Compound & System & Method & Remark & Initial-state In 1s core-level binding energy shift relative to the In average in the defect-free film [eV] & In 1s BE shift (initial state only, same atom, defective minus pristine) [eV] \\
\hline
amorphous phase of In-Ga-Zn-O with 3:1:1 cation stoichiometry & In atom (bonded to 5 O; 3.52 Å from the defect) at an O vacancy (charge +2; the missing O was bonded to 2 In and 1 Ga; nearest metals Ga at 2.1 Å, In at 2.2 Å, In at 2.3 Å, In at 3.1 Å and Zn at 3.4 Å) & r2SCAN & not checked against measurements; a learned potential made the glass; without the cell's charged background, about 0.2 eV higher per unit of positive charge; with the core hole its sign may differ & 0.24 & -0.23 \\
In-Ga-O in the amorphous phase (In:Ga at. ratio 2:1) & In atom (bonded to 7 O; to 6 O without the defect; 3.49 Å from the defect) at interstitial H (charge -1; as a hydroxyl; nearest metals In at 2.6 Å, In at 2.6 Å, In at 2.6 Å, Ga at 2.8 Å and In at 2.9 Å) & r2SCAN & not checked against measurements; a learned potential made the glass; it may ionize in a larger cell; metals trap two of the electrons, and in HSE06 such forms are almost never as stable as charge +1; without the cell's charged background, about 0.2 eV higher per unit of positive charge; with the core hole its sign may differ & -0.09 & -0.18 \\
amorphous phase of In-Ga-Zn-O with 1:4:1 cation stoichiometry & In atom (bonded to 5 O; 3.75 Å from the defect) at interstitial H (charge -1; as H on metal; nearest metals Ga at 1.8 Å, In at 1.9 Å, Ga at 2.2 Å, Ga at 3.2 Å and Ga at 3.3 Å) & r2SCAN & not checked against measurements; a learned potential made the glass; usually not the lowest form at this charge; includes a lasting rearrangement of the glass; without the cell's charged background, about 0.2 eV higher per unit of positive charge; with the core hole its sign may differ & 0.35 & -0.24 \\
In-Ga-O in the amorphous phase (In:Ga at. ratio 3:1) & In atom (bonded to 4 O; 3.60 Å from the defect) at an O vacancy holding one H (charge -1; as H on metal; the missing O was bonded to 3 In and 1 Ga; nearest metals In at 2.1 Å, In at 2.2 Å, Ga at 2.5 Å, In at 2.7 Å and In at 3.6 Å) & r2SCAN & not checked against measurements; a learned potential made the glass; it may ionize in a larger cell; metals trap two of the electrons, and in HSE06 such forms are almost never as stable as charge +1; without the cell's charged background, about 0.2 eV higher per unit of positive charge; with the core hole its sign may differ & 0.18 & -0.07 \\
amorphous phase of In-Ga-Zn-O with 4:1:1 cation stoichiometry & In atom (bonded to 5 O; 3.82 Å from the defect) at an O vacancy holding one H (charge +1; as H on metal; the missing O was bonded to 4 In; nearest metals In at 2.1 Å, In at 2.2 Å, In at 2.3 Å, In at 2.8 Å and In at 3.8 Å) & r2SCAN & not checked against measurements; a learned potential made the glass; without the cell's charged background, about 0.2 eV higher per unit of positive charge; with the core hole its sign may differ & -0.13 & 0.03 \\
amorphous phase of In-Ga-Zn-O with 2:1:2 cation stoichiometry & In atom (bonded to 5 O; 2.73 Å from the defect) at interstitial H (charge +1; as a hydroxyl; nearest metals Zn at 2.5 Å, Ga at 2.5 Å, Zn at 2.5 Å, In at 2.7 Å and In at 2.7 Å) & r2SCAN & not checked against measurements; a learned potential made the glass; includes a lasting rearrangement of the glass; without the cell's charged background, about 0.2 eV higher per unit of positive charge; with the core hole its sign may differ & -0.08 & 0.07 \\
amorphous phase of In-Ga-Zn-O with 2:1:1 cation stoichiometry & In atom (bonded to 4 O and 1 H; to 6 O without the defect; 1.97 Å from the defect) at an O vacancy holding two H (charge 0; as two H on metals; the missing O was bonded to 1 In, 2 Ga and 1 Zn; nearest metals Ga at 1.7 Å, Zn at 1.8 Å, In at 2.2 Å, Ga at 3.1 Å and In at 3.7 Å) & r2SCAN & not checked against measurements; a learned potential made the glass; with the core hole its sign may differ & 0.39 & 0.14 \\
amorphous phase of In-Ga-Zn-O with 2:3:1 cation stoichiometry & In atom (bonded to 5 O; 3.05 Å from the defect) at an O vacancy with one H 2.9 Å away (charge -1; as H on metal; the missing O was bonded to 1 In and 2 Ga; the metals nearest to the vacant site are Ga at 1.4 Å, Ga at 1.6 Å, In at 2.2 Å, Ga at 2.8 Å and Ga at 3.5 Å) & r2SCAN & not checked against measurements; a learned potential made the glass; metals trap two of the electrons, and in HSE06 such forms are almost never as stable as charge +1; without the cell's charged background, about 0.2 eV higher per unit of positive charge; with the core hole its sign may differ & -0.06 & -0.32 \\
In-Zn-O in the amorphous phase (In:Zn at. ratio 2:1) & In atom (bonded to 6 O; 2.75 Å from the defect) (the higher in shift of 2 such) at interstitial H (charge -1; as a hydroxyl; nearest metals In at 2.4 Å, In at 2.7 Å, In at 2.7 Å, In at 2.8 Å and Zn at 2.8 Å) & r2SCAN & not checked against measurements; a learned potential made the glass; the structure isn't a minimum in HSE06; it may ionize in a larger cell; metals trap two of the electrons, and in HSE06 such forms are almost never as stable as charge +1; without the cell's charged background, about 0.2 eV higher per unit of positive charge; with the core hole its sign may differ & -0.18 & -0.16 \\
amorphous In-Ga-Zn oxide (In:Ga:Zn = 10:1:1) & In atom (bonded to 5 O and 1 H; to 5 O without the defect; 2.20 Å from the defect) at interstitial H (charge -1; as H on metal; nearest metals In at 1.9 Å, In at 2.2 Å, Ga at 2.9 Å, Zn at 2.9 Å and In at 3.1 Å) & r2SCAN & not checked against measurements; a learned potential made the glass; usually not the lowest form at this charge; without the cell's charged background, about 0.2 eV higher per unit of positive charge; with the core hole its sign may differ & 0.01 & 0.09 \\
In-Ga-O in the amorphous phase (In:Ga at. ratio 1:5) & In atom (bonded to 6 O; 3.85 Å from the defect) at an O vacancy (charge +2; the missing O was bonded to 3 Ga; nearest metals Ga at 2.1 Å, Ga at 2.3 Å, Ga at 2.7 Å, Ga at 2.7 Å and Ga at 3.8 Å) & r2SCAN & not checked against measurements; a learned potential made the glass; without the cell's charged background, about 0.2 eV higher per unit of positive charge; with the core hole its sign may differ & 0.37 & 0.56 \\
In-Zn-O in the amorphous phase (In:Zn at. ratio 1:3) & In atom (bonded to 5 O; 3.48 Å from the defect) at an O vacancy holding one H (charge -1; as H on metal; the missing O was bonded to 1 In and 3 Zn; nearest metals Zn at 1.5 Å, Zn at 1.9 Å, In at 2.2 Å, Zn at 2.7 Å and Zn at 2.9 Å) & r2SCAN & not checked against measurements; a learned potential made the glass; it may ionize in a larger cell; metals trap two of the electrons, and in HSE06 such forms are almost never as stable as charge +1; without the cell's charged background, about 0.2 eV higher per unit of positive charge; with the core hole its sign may differ & 0.10 & -0.02 \\